- Si, chromium at a substitutional site, charge 0, spin 1, about Td symmetry, nucleus: Si with 3 Si at 2.35 Å and 1 Cr at 2.44 Å, 2.44 Å from the atom with the most spin, mean of 4 alike: r2SCAN on HSE06 geometries (remark: may be spin-contaminated; the isotropic part lacks core polarization) A_iso(²⁹Si) 74.5 MHz, anisotropic part b of the silicon-29 hyperfine interaction (where A∥ = a + 2b) 9.04 MHz